DFT results

DFT (PBEsol) predicts that a Cu atom occupying a Ta lattice site in cubic Laves phase TaBe2 (site fraction 1/8) has a density of states within about 0.4 eV of the Fermi level of 0.544 states/eV per atom.
DFT (PBEsol) gives W substituting for Hf in C15 HfZn2 (space group Fd-3m) (1 in 8) a density of states within about 0.4 eV of the Fermi level of 0.845 states/eV per atom.
r2SCAN meta-GGA gives monoclinic Al5Ag (space group #10) a density of states within about 0.4 eV of the Fermi level of 0.335 states/eV per atom.
r2SCAN+rVV10 predicts that a neutral P vacancy in SrIrP (space group P213) (24-atom cell) has a density of states within about 0.4 eV of the Fermi level of 0.390 states/eV per atom.
revPBE predicts that tetragonal CoRuMoTi3 (space group #99) ((001) biaxial strain, ε∥ = +0.5%) has a density of states within about 0.4 eV of the Fermi level of 0.792 states/eV per atom, a spin polarisation near the Fermi level of 2.03 % and a largest spin moment on one atom of 0.644 μB.
r2SCAN+rVV10 gives a Pb atom occupying a Ga lattice site in cubic GaAlNb6 (space group #200) (site fraction 1/4) a density of states within about 0.4 eV of the Fermi level of 1.151 states/eV per atom.
DFT (PBEsol) gives V3Cr3Si2 (space group R32) a density of states within about 0.4 eV of the Fermi level of 0.593 states/eV per atom and an energy of mixing from V3Si and Cr3Si in the Pm-3n structure of -58.56 meV/atom.
DFT-LDA predicts that a vanadium atom occupying a Cd lattice site in tetragonal CdMgTe2 (space group #123) (site fraction 1/8) has a density of states within about 0.4 eV of the Fermi level of 0.236 states/eV per atom, a spin polarisation near the Fermi level of 42.51 %, a net spin moment of the cell of 2.118 μB and a largest spin moment on one atom of 1.980 μB.